Computed values

Formula & Symmetry & Method & C$_{44}$ [GPa] & Poisson's ratio ν$_H$ in the Hill approximation & Longitudinal wave velocity of the polycrystalline aggregate [km s⁻¹] & Shear sound speed (polycrystalline) [km s⁻¹] & Debye temperature from elastic constants [K] \\
\hline
Ca$_2$TiVO$_6$ & P4/mmm & PET-OMat-S (machine-learned potential) & 85.58 & 0.342 & 8.061 & 3.955 & 584.5 \\